Calculated properties

compound, case, functional, remark, result
SiH3F(ads) → SiH3(ads) + F(ads) on Si-terminated Mo5Si3(110), -, rev-vdW-DF2, not checked against measurements, "reaction energy E_rxn, non-interacting separate adsorbates -0.12 eV"
"SiOCH model surface of methylated a-SiO2 (2.8 Si-CH3/nm², 1.4 OH/nm²)", "reaction O-H* + AlCl3 → O-AlCl2* + HCl, 1.45 nm² surface unit cell", HSE06-D3(BJ)//r2SCAN+rVV10, not checked against measurements; one patch of a glass that a learned potential made; the slab may have a lower form, "final-state energy with products adsorbed, relative to reactants at infinite separation -0.86 eV; ΔE_rxn (separated reactants → separated products) -0.33 eV; E_des of the gaseous product 0.53 eV"
"amorphous Si3N4 film surface with NH2 and NH site densities of 4.3 and 4.3 nm⁻², respectively", "reaction N-H* + AlMe3 → N-AlMe2* + CH4 (AlMe3 = trimethylaluminium), 1.16 nm² surface unit cell", HSE06-D3(BJ)//r2SCAN+rVV10, not checked against measurements; its edge-sharing tetrahedra may be unusually reactive; one patch of a glass that a learned potential made; the slab has a lower form, "final-state energy with products adsorbed, relative to reactants at infinite separation -1.74 eV; ΔE_rxn (separated reactants → separated products) -1.53 eV; reaction energy between isolated reactants and isolated products, surface annealed -2.37 eV; E_des of the gaseous product 0.21 eV"
amorphous Ta2O5 surface with an OH density of 4.7 nm⁻², "reaction O-H* + HfCp(NMe2)3 → O-Hf(C5H5)(NMe2)2* + HNMe2 (HfCp(NMe2)3 = (cyclopentadienyl)tris(dimethylamido)hafnium), 1.27 nm² surface unit cell", HSE06-D3(BJ)//r2SCAN+rVV10, not checked against measurements; one patch of a glass that a learned potential made; the slab has a lower form, "final-state energy with products adsorbed, relative to reactants at infinite separation -2.84 eV; ΔE_rxn (separated reactants → separated products) -1.96 eV; reaction energy between isolated reactants and isolated products, surface annealed -2.08 eV; E_des of the gaseous product 0.88 eV"
elementary step CH3CN* → CH2CN* + H* at the Al/Co-terminated (110) surface of CoAl, -, optB88-vdW//rev-vdW-DF2, not checked against measurements, "reaction energy E_rxn, non-interacting separate adsorbates 0.41 eV"
dissociation of adsorbed SiF2N(CH3)2 into adsorbed N(CH3)2 and SiF2 on the Si-terminated CoSi2(111) surface, -, RPBE//rev-vdW-DF2, not checked against measurements, "reaction energy E_rxn, non-interacting separate adsorbates 0.58 eV"
bare tungsten(110), "reaction MoCl5 → MoCl4* + Cl* at a full inhibitor layer of iodoethane (bound by EtI → C2H4* + I* + ½ H2; 2.7 per nm²), less one molecule per cell,, 1.48 nm² surface unit cell", r2SCAN+rVV10, "not checked against measurements; the inhibitors move aside, over an unknown barrier; the reference layer relaxed to a lower form", "final-state energy with products adsorbed, relative to reactants at infinite separation -5.73 eV"
the reaction SiBr2I* → SiBrI* + Br* on Si-terminated tetragonal MoSi2(112), -, r2SCAN+rVV10//rev-vdW-DF2, not checked against measurements, "reaction energy E_rxn, non-interacting separate adsorbates -0.49 eV"
amorphous InGaZnO4 surface with an OH density of 6.9 nm⁻², "reaction MoO2Cl2 → MoO2Cl* + Cl* at a full inhibitor layer of butanethiol (bound by BuSH + OH* → C4H9S* + H2O; 5.2 per nm²), less one molecule per cell,, 1.16 nm² surface unit cell", r2SCAN+rVV10, not checked against measurements; one patch of a glass that a learned potential made; the slab has a lower form, "final-state energy with products adsorbed, relative to reactants at infinite separation -1.14 eV"
bare ruthenium(0001), "reaction [S]* + Ru(tmm)(CO)3 → [S]Ru(tmm)(CO)2* + CO (Ru(tmm)(CO)3 = tricarbonyl(trimethylenemethane)ruthenium) at a full inhibitor layer of benzenethiol (bound by PhSH → C6H5* + S* + ½ H2; 1.9 per nm²), 1.57 nm² surface unit cell", rev-vdW-DF2//r2SCAN+rVV10, not checked against measurements, "final-state energy with products adsorbed, relative to reactants at infinite separation 0.19 eV; ΔE_rxn (separated reactants → separated products) 0.34 eV"
bare copper(111), "reaction MoOCl4 → MoOCl3* + Cl*, 0.88 nm² surface unit cell", r2SCAN+rVV10, not checked against measurements, "final-state energy with products adsorbed, relative to reactants at infinite separation -3.20 eV"
Cu2O(100) with 5.6×10¹⁴ cm⁻² bridging OH (copper native oxide model), "reaction O-H* + Mo(C6H6)2 → O-Mo(C6H6)(C6H6·H)*, 1.43 nm² surface unit cell", HSE06-D3(BJ)//r2SCAN+rVV10, not checked against measurements; a structure isn't fully relaxed, "final-state energy with products adsorbed, relative to reactants at infinite separation 0.09 eV"
"hydroxylated α-Al2O3(0001), with 15.3 bridging OH per nm²", "reaction O-H* + O-Hf(NEtMe)3* → (O)2Hf(NEtMe)2* + HNEtMe (later ligand exchange; following O-H* + Hf(NEtMe)4 → O-Hf(NEtMe)3* + HNEtMe; the grafted Hf is bonded to one O and two OH of the surface), 1.37 nm² cell", RPBE//r2SCAN+rVV10, not checked against measurements, "overall reaction energy, products separated -0.64 eV; reaction energy to separated products at the most favourable site found -1.06 eV; reaction energy, final state = products on the surface before desorption -0.22 eV; desorption energy of the gas-phase product -0.42 eV"
the reaction CCHCH2CCCH2CH2CHO* + O* → CCHCH2CCCH2CH2CO* + OH* on Ir(211), -, optB88-vdW//rev-vdW-DF2, not checked against measurements, "reaction energy E_rxn, non-interacting separate adsorbates -0.21 eV"
amorphous SiBCN with 8 at.% H (Si28B24N54C8H10 model), "reaction B-C + H2O → B-OH + H-C of one molecule with one B-C bond, at one 1.64 Å bond picked for a low transition state and for a low product, with the attacked B bonded to 1 N and 2 C, and the leaving C to 2 B and 2 Si at angles of 91°, 117° and 121° to the bond", rev-vdW-DF2 on r2SCAN+rVV10 geometries, the same calculation in r2SCAN+rVV10 missed its lab check on reaction energies; the glass is a bond-switching model; this glass's gap and easiest reactions may be those of defects; the molecule splits at another bond first, "energy of reaction from the separated gas molecule and glass, negative when energetically favored -2.27 eV"
"loss of one Si atom from adsorbed SiN(CH3)2 to the Mo(110) surface, leaving N(CH3)2* and Si*", -, RPBE//rev-vdW-DF2, not checked against measurements, "reaction energy E_rxn, non-interacting separate adsorbates 0.21 eV"
the reaction SiH2* → SiH* + H* on Co(0001), -, rev-vdW-DF2, not checked against measurements, "reaction energy E_rxn, non-interacting separate adsorbates -0.21 eV"
reaction C2* → 2 C* on Co/Si-terminated CoSi(100) precovered with 15.4 Si per nm², 1.17 nm² surface supercell, RPBE//rev-vdW-DF2, not checked against measurements; the surface itself rearranges, "reaction energy E_rxn, non-interacting separate adsorbates -0.63 eV"
reaction Ru(acac)2(CO)* → Ru(acac)2* + CO* on Al-terminated RuAl(100), acac: acetylacetonate, r2SCAN+rVV10//rev-vdW-DF2, this method puts whole depositions too far uphill, "reaction energy E_rxn, non-interacting separate adsorbates 0.99 eV"
"Si(100)-(2×1), with one OH and one H on each dimer, and every OH on the same side of the row", "reaction Si-H* + MoO2Cl2 → Si-(MoO2Cl2·H)*, 1.18 nm² cell", rev-vdW-DF2//r2SCAN+rVV10, not checked against measurements, "final-state energy with products adsorbed, relative to reactants at infinite separation -0.70 eV"
TiN(100) (clean surface), "reaction Mo(NtBu)2(NMe2)2 → Mo(NtBu)2(NMe2)* + NMe2* (Mo(NtBu)2(NMe2)2 = bis(tert-butylimido)bis(dimethylamido)molybdenum) at a full inhibitor layer of acetic acid (bound by AcOH → C2H3O2* + ½ H2; 5.6 per nm²), less one molecule per cell,, 1.78 nm² surface unit cell", rev-vdW-DF2//r2SCAN+rVV10, not checked against measurements, "final-state energy with products adsorbed, relative to reactants at infinite separation 0.41 eV"
the reaction CH2CCHC* + O* → CHCCHC* + OH* on Rh(111), -, rev-vdW-DF2, not checked against measurements, "reaction energy E_rxn, non-interacting separate adsorbates 0.30 eV"
amorphous HfO2 with 6.7 OH per nm², "reaction [C6H13S]* + Hf(NMe2)4 → NMe2* + [C6H13S]Hf(NMe2)3 (Hf(NMe2)4 = tetrakis(dimethylamido)hafnium) at a full inhibitor layer of hexanethiol (bound by HexSH + OH* → C6H13S* + H2O; 4.2 per nm²), less one molecule per cell,, 1.19 nm² cell", rev-vdW-DF2//r2SCAN+rVV10, not checked against measurements; one patch of a glass that a learned potential made; the separated products may be too high, ΔE_rxn (separated reactants → separated products) 0.07 eV
Si-rich a-SiN:H with 13 at.% H (Si52N56H16 model), "reaction Si-Si + H2O → Si-OH + H-Si of one molecule with one Si-Si bond, cleaving one typical 2.34 Å bond, attacked Si center with 3 N and 1 Si ligands, leaving Si with 2 N and 2 Si, angles to the bond at the leaving atom 98°, 118° and 121°", rev-vdW-DF2 on r2SCAN+rVV10 geometries, the same calculation in r2SCAN+rVV10 missed its lab check on reaction energies; the glass is a bond-switching model, "energy of reaction from the separated gas molecule and glass, negative when energetically favored 0.39 eV"